DFT results

r2SCAN molecular dynamics gives the recoil ejection of GeCl from the surface of Ge(100)-(2×1):Cl with one Cl per dimer Ge atom (kick 50° from the outward normal at a random open azimuth to the group GeCl as a whole, which has 3 Ge-Ge bonds to the surface and whose Ge lies 2.03 Å below the highest atom, 1.28 nm² cell at 0 K, one trajectory after a recoil of 10.4 eV) a restoring force on the GeCl group at t = 148.96 fs of 0.90 eV/Å, a restoring force on the GeCl group at t = 174.03 fs of 1.32 eV/Å, a restoring force on the GeCl group at t = 203.47 fs of 1.35 eV/Å, a restoring force on the GeCl group at t = 243.37 fs of 0.51 eV/Å and a restoring force on the GeCl group at t = 288.73 fs of 0.18 eV/Å.